DFT results

| compound | space group | functional | remark | result |
|---|---|---|---|---|
| BaGaAs | C2/m, #12 | r²SCAN+rVV10 | - | principal EFG component V_zz at the Ba site 3.25 ×10²¹ V/m²; electric field gradient asymmetry η at the barium nucleus 0.54; magnitude of e²qQ/h at the Ba site 18.5 MHz; highest NQR transition frequency for Ba 9.70 MHz; principal EFG component V_zz at the Ga site -4.54 ×10²¹ V/m²; electric field gradient asymmetry η at the gallium nucleus 0.75 |
| Sc3Ir7Si4 | C2/m, #12 | r2SCAN | - | interband part of Im ε(ω) at a photon energy of 0.5 eV 60; interband part of Im ε(ω) at a photon energy of 0.75 eV 41; interband part of Im ε(ω) at a photon energy of 1 eV 36; interband part of Im ε(ω) at a photon energy of 1.25 eV 30; interband part of Im ε(ω) at a photon energy of 1.5 eV 26; interband part of Im ε(ω) at a photon energy of 2 eV 20 |
| Sr2Pt2Al3 | C2/m, #12 | r2SCAN | - | E_form -0.89 eV atom⁻¹ |
| Na3Ir(NO2)6 | R-3m, #166 | r2SCAN | - | Pugh's ductility index (B/G) 2.10; longitudinal wave velocity 4.32 km/s; transverse wave speed c_T 2.33 km/s; average acoustic velocity 2.60 km/s; θ_D 337 K; κ_L,min 0.95 W/mK |
| Zr2SeS2 | Immm | HSE06 | - | calculated electronic band gap 0.00 eV |
| BaCaZrSnO6 | F-43m, #216 | HSE06 | - | calculated min. direct gap 5.65 eV; calculated E_g^SOC 5.64 eV; calculated direct band gap with SOC 5.64 eV |
| K3Tl3PtO8 | R-3m | r²SCAN+SOC | - | r2SCAN band gap with spin-orbit coupling 1.24 eV |
| C11H11CaNO7 | P-1, #2 | r²SCAN+rVV10 | - | shear modulus G 9.4 GPa; Young modulus 24.4 GPa; Poisson ratio (ν) 0.30; density 1.71 g/cm^3; B 16.2 GPa; universal anisotropy factor A_U 4.5 |
| Mg2RhIn | I-4m2, #119 | r2SCAN | - | interband part of Im ε(ω) at a photon energy of 0.5 eV 9.0; interband part of Im ε(ω) at a photon energy of 0.75 eV 13; interband part of Im ε(ω) at a photon energy of 1 eV 15; interband part of Im ε(ω) at a photon energy of 1.25 eV 18; interband part of Im ε(ω) at a photon energy of 1.5 eV 12; interband part of Im ε(ω) at a photon energy of 2 eV 23 |
| C12H24Ba2Cl2N4NiO18 | P-1 | r²SCAN+U+rVV10 | - | valence-band hole effective mass at an angle of 2° to c 7.0 m₀ |
| Ba2AlS4 | P21/m, #11 | r²SCAN+rVV10 | - | reflection dip wavelength λ_dip 460 nm; reflectance at the dip minimum 11 % |
| ZrBi3 | Cmcm, #63 | r²SCAN+rVV10 | - | real part of the dielectric constant at a wavelength of 633 nm 1.4; imaginary part of the dielectric constant at a wavelength of 633 nm 30 |
| Ba3Cu2Au4 | C2/m | r2SCAN | metallic, and in good metals electrons carry most of the heat | Pugh's ductility index (B/G) 2.44; longitudinal wave velocity 2.94 km/s; transverse wave speed c_T 1.51 km/s; average acoustic velocity 1.69 km/s; θ_D 168 K; κ_L,min 0.37 W/mK |
| Ti3NiZn2 | P4/mmm, #123 | r2SCAN | - | Ti-3d N(E_F) per eV per Ti atom 0.56; Ni-3d N(E_F) per eV per Ni atom 0.57; Zn-3d N(E_F) per eV per Zn atom 0.006 |
| CuH10C10P2O2I | C2, #5 | r²SCAN+rVV10 shifted to the HSE06 gap | - | refractive index at 23° from [001] at a wavelength of 589 nm 1.81; real part of the refractive index for E ∥ b at 589 nm 2.19; refractive index n at 22° from [100] (λ = 589 nm) 2.25 |
| Ac5Am | Cmmm, #65 | r2SCAN | - | E_form -0.01 eV atom⁻¹ |